Formula	System	Theory	Remark	Result
Hf(NH<sub>3</sub>)F<sub>4</sub>(ad) → Hf(NH<sub>2</sub>)(HF)F<sub>3</sub>(ad) on HfN(100) (Hf/N-terminated)	-	optB88-vdW//rev-vdW-DF2	the same calculation in rev-vdW-DF2 missed its lab check	E<sub>a</sub> from the adsorbed reactant 1.56 eV
the reaction Si2Cl6* → SiCl2SiCl3* + Cl* on Si-terminated IrSi(011) (axes b < a < c) precovered with 19.1 Ir per nm²	1.57 nm² cell	optB88-vdW//rev-vdW-DF2	the same calculation in rev-vdW-DF2 missed its lab check on clean surfaces' barriers; the surface itself rearranges; the saddle is mainly another motion than the bond's breaking	E<sub>a</sub> from the adsorbed reactant 0.12 eV; E<sub>TS</sub> − E(gas-phase reactant) -0.78 eV